Simulation summary

Cs3Cd2PbF9 in P-3m1, trigonal was studied in PW91, where its hole mass (harmonic mean over directions) equals 1.148 m_e and its energy of mixing from CsPbF3 and CsCdF3 in the Pm-3m structure equals -1.690 meV/atom.

YGaInN3 in Cc, monoclinic was studied in PBE (remark: doubtful), where its hole mass (harmonic mean over directions) equals 1.564 m_e.

SnGeS2 in P21/m was studied in LDA, where its hole mass (harmonic mean over directions) equals 0.467 m_e.

Within WC, SnGeSi4O12 in C2, monoclinic is found to have a hole mass (harmonic mean over directions) of 3.123 m_e and an energy of mixing from GeSi2O6 and SnSi2O6 in the C2 structure of 2.718 meV/atom.

Al5PAs3Sb in Cm, monoclinic was studied in PBEsol, where its hole mass (harmonic mean over directions) equals 0.338 m_e, its shear modulus (Hill average) equals 37.90 GPa, its Young's modulus (Hill average) equals 96.35 GPa, its Poisson's ratio (Hill average) equals 0.271 and its Vickers hardness (empirical estimate) equals 5.722 GPa.

GdGaO3 in R3c, rhombohedral was studied in LDA, where its hole mass (harmonic mean over directions) equals 1.904 m_e and its largest spin moment on one atom equals 6.789 μB.

W4Se7S in R3m, rhombohedral was studied in r2SCAN+D3(BJ), where its hole mass (harmonic mean over directions) equals 0.800 m_e.

Al2PAs in Pmn21, orthorhombic was studied in PBE (remark: doubtful), where its hole mass (harmonic mean over directions) equals 0.455 m_e.

Within r2SCAN+D3(BJ), a sheet of WMoSe4 in C2/m (2 layers) is found to have a hole mass (harmonic mean over directions) of 1.277 m_e.

SnGe2Si9 in Cm, monoclinic was studied in r2SCAN, where its hole mass (harmonic mean over directions) equals 0.198 m_e.

LiNa2AgO2 in C2/c, monoclinic was studied in PBEsol+D3, where its hole mass (harmonic mean over directions) equals 2.011 m_e, its shear modulus (Hill average) equals 15.34 GPa, its Young's modulus (Hill average) equals 42.01 GPa, its highest zone-centre vibration of the computed cell equals 548.3 cm⁻¹, its Poisson's ratio (Hill average) equals 0.369 and its longitudinal speed of sound in a polycrystal equals 4.430 km/s.

Within PBE+U, Zn4TeSe3 in P-43m, cubic is found to have a hole mass (harmonic mean over directions) of 0.211 m_e, a shear modulus (Hill average) of 25.21 GPa, a Young's modulus (Hill average) of 65.12 GPa, a highest zone-centre vibration of the computed cell of 194.0 cm⁻¹ and an energy of mixing from ZnSe and ZnTe in the F-43m structure of 17.31 meV/atom.

In3P2As in Imm2 was studied in r2SCAN, where its hole mass (harmonic mean over directions) equals 0.119 m_e.

Within r2SCAN, GaBAl10N12 in P1 is found to have a hole mass (harmonic mean over directions) of 0.714 m_e.

Within PBEsol+U, MgZn2CdO4 in Pm is found to have a hole mass (harmonic mean over directions) of 0.649 m_e.

Ba2ZrPbO6 in Fm-3m was studied in PBE (remark: doubtful), where its hole mass (harmonic mean over directions) equals 1.297 m_e.

Within vdW-DF-cx, Sn2PtS2Se4 in Cm, monoclinic (remark: doubtful: the gap is so narrow that the bands may be inverted) is found to have a hole mass (harmonic mean over directions) of 0.460 m_e.

Within WC, Sr2HfZrO6 in I4/m, tetragonal is found to have a hole mass (harmonic mean over directions) of 2.412 m_e.

Within PBE, cubic perovskite BaTiO3 (remark: doubtful) is found to have a hole mass (harmonic mean over directions) of 1.200 m_e.

In2GaAlS6 in R3, rhombohedral was studied in r2SCAN, where its hole mass (harmonic mean over directions) equals 0.672 m_e and its energy of mixing from Ga3AlS6 and In3AlS6 in the R3 structure equals 15.55 meV/atom.

Within PBE+U, HfGeO4 in P2/c, monoclinic (remark: doubtful) is found to have a hole mass (harmonic mean over directions) of 2.622 m_e.

A nanosheet of rhombohedral WS2 (2 layers) was studied in PBE+D3(BJ), where its hole mass (harmonic mean over directions) equals 0.892 m_e.

Within PBE, Sc2AlGaO6 in R3, rhombohedral (remark: doubtful) is found to have a hole mass (harmonic mean over directions) of 1.317 m_e.

MgTiO3 in C2/m, monoclinic was studied in LDA, where its hole mass (harmonic mean over directions) equals 2.606 m_e.

Sn3Ge3N8 in P-6, hexagonal was studied in r2SCAN (remark: doubtful), where its hole mass (harmonic mean over directions) equals 1.747 m_e.

Within PBE, Y4O4TeSe in Cmmm, orthorhombic is found to have a hole mass (harmonic mean over directions) of 0.556 m_e, a shear modulus (Hill average) of 33.95 GPa, a Young's modulus (Hill average) of 89.41 GPa, a highest zone-centre vibration of the computed cell of 590.9 cm⁻¹, a Poisson's ratio (Hill average) of 0.317 and a longitudinal speed of sound in a polycrystal of 4.769 km/s.

YAl4N5 in I4/m, tetragonal was studied in PBEsol, where its hole mass (harmonic mean over directions) equals 0.463 m_e.

SnSiS2Se2 in P1, triclinic was studied in PBEsol+D3 (remark: doubtful), where its hole mass (harmonic mean over directions) equals 0.674 m_e.

Li2AlGaO4 in C2221 was studied in r2SCAN, where its hole mass (harmonic mean over directions) equals 2.737 m_e.

MgCdS2O8 in Amm2 was studied in PBEsol (remark: doubtful), where its hole mass (harmonic mean over directions) equals 2.934 m_e.

Within PBEsol, Na8HfO6 in R-3, rhombohedral (remark: doubtful) is found to have a hole mass (harmonic mean over directions) of 6.438 m_e.

Within LDA+U, Mg2CdZnO4 in R3m, rhombohedral is found to have a hole mass (harmonic mean over directions) of 1.160 m_e.